r2SCAN gives Ag5Sn in P-62m (-1% biaxial strain in the (0001) plane) a strain normal to the (0001) plane of 0.797 %.

r2SCAN predicts that CsRbTeF6 in P3 ((0001) plane strained biaxially by +0.5%) has a strain normal to the (0001) plane of -0.500 %.

HSE06+D3 gives TeP2O6F2 in P-3 ((0001) plane strained biaxially by -0.5%) a strain normal to the (0001) plane of 0.569 %.

r2SCAN gives Mg2ZnO3 in P-6m2 ((0001) plane strained biaxially by -1%) a strain normal to the (0001) plane of 0.844 %.

r2SCAN+D3(BJ) predicts that tetradymite-type Bi2Se2Te ((0001) plane strained biaxially by -0.75%) has a strain normal to the (0001) plane of 0.854 %.

r2SCAN predicts that 15R-zinc sulfide ((0001) plane strained biaxially by +1.6%) has a strain normal to the (0001) plane of -0.934 %.

r2SCAN gives InAl4P5 in R3m ((0001) plane strained biaxially by -0.5%) a strain normal to the (0001) plane of 0.260 %.

r2SCAN predicts that TlSbTeO6 in P312 (+1% biaxial strain in the (0001) plane) has a strain normal to the (0001) plane of -1.011 %.

r2SCAN gives InAl3P2As2 in R3m ((0001) plane strained biaxially by +2%) a strain normal to the (0001) plane of -0.990 %.

HSE06 predicts that Zr2N2Se in P63/mmc ((0001) plane strained biaxially by -1%) has a strain normal to the (0001) plane of 0.723 %.

r2SCAN predicts that Ba3SrTa2O9 in P-3m1 ((0001) plane strained biaxially by -2%) has a strain normal to the (0001) plane of 2.564 %.

r2SCAN gives LuAl2Si2 in P-3m1 (+0.8% biaxial strain in the (0001) plane) a strain normal to the (0001) plane of -0.571 %.

r2SCAN predicts that RbBrF2 in R-3m ((0001) plane strained biaxially by -1.5%) has a strain normal to the (0001) plane of 2.062 %.

HSE06+D3 gives BaSeSO6 in R3 ((0001) plane strained biaxially by -0.8%) a strain normal to the (0001) plane of -0.418 %.

r2SCAN gives KCaBiI6 in P312 ((0001) plane strained biaxially by +1.6%) a strain normal to the (0001) plane of -1.919 %.

HSE06 predicts that SrZrN2 in R-3m ((0001) plane strained biaxially by +2.4%) has a strain normal to the (0001) plane of -0.952 %.

r2SCAN gives HgGa4P4Te in R3m (-1.2% biaxial strain in the (0001) plane) a strain normal to the (0001) plane of 0.601 %.

r2SCAN predicts that Mg2SSe in R-3m ((0001) plane strained biaxially by -2%) has a strain normal to the (0001) plane of 1.029 %.

r2SCAN+D3(BJ) gives HfSn4S6Se4 in P3m1 ((0001) plane strained biaxially by +0.75%) a strain normal to the (0001) plane of -0.530 %.

HSE06 gives HfZr2C3 in P3m1 ((0001) plane strained biaxially by -1.6%) a strain normal to the (0001) plane of 1.455 %.

HSE06 gives Ga3AlPAs3 in P3m1 (-1% biaxial strain in the (0001) plane) a strain normal to the (0001) plane of 0.393 %.

r2SCAN predicts that Cd5Sn3Se8 in R-3m ((0001) plane strained biaxially by -3%) has a strain normal to the (0001) plane of 3.039 %.

r2SCAN gives HgZnSSe in P3m1 ((0001) plane strained biaxially by +1%) a strain normal to the (0001) plane of -0.690 %.

r2SCAN predicts that RbScTe2 in P63/mmc ((0001) plane strained biaxially by -0.8%) has a strain normal to the (0001) plane of 0.501 %.